DFT results

A neutral missing Te atom (VTe) (site 2 of 2) in Hf3Se4Te2 (P3m1) (vs. pure elements, 36 atoms/cell) was studied in TM (remark: doubtful: it includes the strain energy of another functional's geometry), where its E_f equals 3.37 eV.